Formula	Space group	Theory	Result
Na5WO4N	Cmc2_1, no. 36	HSE06	calculated band gap Eg 4.67 eV
LaY4S6	Cmcm, no. 63	r2SCAN	nearest-neighbour Y–S distance 2.72 Å; nearest-neighbour La–S distance 2.87 Å